Calculated properties

Calculations on the reaction H2* → 2 H* on Ru(0001) precovered with 1.3 dmbd per nm² (1.59 nm² cell, dmbd: 2,3-dimethylbutadiene) with RPBE//rev-vdW-DF2 (remark: the clean surface's cell may differ in width; the top lies below the separated reactants or products) yield a transition-state energy relative to that on the clean surface, both referenced to the gas phase of 0.02 eV.

Calculations on MoOI$_3$* → MoOI$_2$* + I* on Mo(110) precovered with 8.0 O/nm² (A = 1.12 nm²) with RPBE//rev-vdW-DF2 (remark: the barrier may be too high, as the path starts above the reactants' lowest state; the saddle has no imaginary mode on a rigid slab; the layer rearranges into a higher form than its reference, and a lower one may exist) yield a transition-state energy relative to that on the clean surface, both referenced to the gas phase of 3.13 eV.